## aqueous [Ce(C4H5NO4)(H2O)6]⁺, tricapped trigonal prismatic, doublet, ligand bound by 1 amine N and 2 carboxyl O; ligand, in any protonation state: L-aspartate
ωB97M-V/SMD//B3LYP-D4 with 12 explicit outer waters results
total intrinsic atomic orbital (IAO) charge on the outer waters: 0.20 e

## [Zr(C₂H₃O₂)(OH)(H₂O)₅]2+ cation in aqueous media, dodecahedral, singlet, ligand bound by 2 carboxyl O; ligand, in any protonation state: acetate
ωB97M-V/SMD//B3LYP-D4 with 12 explicit outer waters results
total intrinsic atomic orbital (IAO) charge on the outer waters: 0.59 e

## aqueous-phase [Sb(H₂PO₄)₂(OH)(H₂O)], seesaw, singlet, ligand bound by 2 phosphoryl O, protonated at phosphoryl O ×4; ligand, in any protonation state: phosphate
ωB97M-V/SMD//B3LYP-D4 with 12 explicit outer waters results
total intrinsic atomic orbital (IAO) charge on the outer waters: 0.19 e

## aqueous [Ta(C2O4)3(H2O)2]⁻, dodecahedral, singlet, ligand bound by 6 carboxyl O; ligand, in any protonation state: oxalate
ωB97M-V/SMD//B3LYP-D4 with 12 explicit outer waters results
remark: a species may have a lower form
total intrinsic atomic orbital (IAO) charge on the outer waters: 0.14 e

## [Sc(C₂H₄NO₂)(OH)(H₂O)₄]⁺(aq), pentagonal bipyramidal, singlet, ligand bound by 1 amine N and 1 carboxyl O; ligand, in any protonation state: glycinate
ωB97M-V/SMD//B3LYP-D4 with 12 explicit outer waters results
total intrinsic atomic orbital (IAO) charge on the outer waters: 0.36 e

## aqueous [TiCl(OH)3(H2O)2]⁻, octahedral, doublet
ωB97M-V/SMD//B3LYP-D4 with 12 explicit outer waters results
total intrinsic atomic orbital (IAO) charge on the outer waters: -0.26 e